WPt4Ag3 (I4/mmm)
functional: EAM (force field)
C44: 57.12 GPa
νH: 0.385
polycrystalline P-wave velocity: 3.645 km s⁻¹
shear sound speed (polycrystalline): 1.577 km s⁻¹
Debye characteristic temperature from elastic data: 211.6 K